Simulation summary

Formula; Case; Functional; Remark; Minimum Ru–Ru bond length [Å]; Largest bonded Ru–Ru distance [Å]; Surface–adsorbate Ru–Cl bond length [Å]
pristine Ru(0001); "surface Ru atom (bonded to 9 Ru, and to Cl of the adsorbate; level with the adsorbate-free surface's top heavy atom; one of 11 alike) beside reacted SnCl4 (split into Sn (on Ru) and 4 × Cl (on Ru)), adsorption density 0.99 nm⁻²"; r2SCAN+rVV10; other products may be lower; 2.55; 2.75; 2.46